Pt₅Se₆Te₄ (P3m1), P = 2 GPa
functional: optB86b-vdW
density of states N(E) averaged over approximately E_F ± 0.4 eV: 0.335 states/eV per atom

SrAg2 (C2/m)
functional: AM05
density of states N(E) averaged over approximately E_F ± 0.4 eV: 0.385 states/eV per atom

RuSi (R3̄m)
functional: MS2
density of states N(E) averaged over approximately E_F ± 0.4 eV: 0.136 states/eV per atom

CaLa2Zn (P4/mmm)
functional: PBEsol+SOC
density of states N(E) averaged over approximately E_F ± 0.4 eV: 1.235 states/eV per atom

Zn₃MgBa₄Ge₄ (I4̄2m)
functional: r²SCAN+SOC
density of states N(E) averaged over approximately E_F ± 0.4 eV: 0.152 states/eV per atom

Zr4Sc2C3 (C2/m)
functional: HISS
density of states N(E) averaged over approximately E_F ± 0.4 eV: 0.424 states/eV per atom
isotropic shear modulus μ (Hill approximation): 68.19 GPa
Young's modulus (Voigt–Reuss–Hill average): 171.8 GPa
frequency of the highest optical mode at Γ in the computed cell: 600.2 cm⁻¹
ΔE_mix vs. R3̄m Sc₂C and R3̄m Zr₂C: 19.46 meV per atom
polycrystalline Poisson's ratio ν (Hill average): 0.259

Zn₄LaBa (P6/mmm)
functional: PBEsol
density of states N(E) averaged over approximately E_F ± 0.4 eV: 0.773 states/eV per atom

Al₄Cu₂NiCoPt₂ (Cm)
functional: r²SCAN+rVV10
density of states N(E) averaged over approximately E_F ± 0.4 eV: 0.541 states/eV per atom
ΔE_mix vs. P3m1 PtNiCuAl₂ and P3m1 PtCoCuAl₂: 0.515 meV per atom

Rh₂HfSc (Fm3̄m)
functional: optB88-vdW
density of states N(E) averaged over approximately E_F ± 0.4 eV: 0.712 states/eV per atom

antiperovskite InLa₃C
functional: r²SCAN
density of states N(E) averaged over approximately E_F ± 0.4 eV: 0.634 states/eV per atom
frequency of the highest optical mode at Γ in the computed cell: 386.1 cm⁻¹

Pb₃CdSe₄ (Pm3̄m)
functional: HSEsol
density of states N(E) averaged over approximately E_F ± 0.4 eV: 0.079 states/eV per atom
isotropic shear modulus μ (Hill approximation): 30.68 GPa
Young's modulus (Voigt–Reuss–Hill average): 78.35 GPa
frequency of the highest optical mode at Γ in the computed cell: 103.4 cm⁻¹
polycrystalline Poisson's ratio ν (Hill average): 0.277
longitudinal sound velocity v_l (polycrystalline): 3.500 km/s

Ta2Ru (Fmmm)
functional: PBEsol
density of states N(E) averaged over approximately E_F ± 0.4 eV: 0.797 states/eV per atom

In₃AsSeS (C2)
functional: HSE06
density of states N(E) averaged over approximately E_F ± 0.4 eV: 0.239 states/eV per atom
frequency of the highest optical mode at Γ in the computed cell: 183.0 cm⁻¹

Ga₄Zn₂InMgBa₂ (C222)
functional: HISS
density of states N(E) averaged over approximately E_F ± 0.4 eV: 0.321 states/eV per atom
frequency of the highest optical mode at Γ in the computed cell: 237.4 cm⁻¹
ΔE_mix vs. I4̄m2 BaMgZnGa₂ and I4̄m2 BaInZnGa₂: -12.38 meV per atom

CuBiIn4 (P4/mmm)
functional: PBEsol
density of states N(E) averaged over approximately E_F ± 0.4 eV: 0.415 states/eV per atom
frequency of the highest optical mode at Γ in the computed cell: 169.2 cm⁻¹

TaFeTeSe₂ (Pm)
functional: rVV10
remark: not the ground state
density of states N(E) averaged over approximately E_F ± 0.4 eV: 0.595 states/eV per atom
degree of spin polarisation around E_F: 2.30 %
isotropic shear modulus μ (Hill approximation): 20.68 GPa
Young's modulus (Voigt–Reuss–Hill average): 52.49 GPa
frequency of the highest optical mode at Γ in the computed cell: 285.8 cm⁻¹
maximum local spin moment: 1.901 μ_B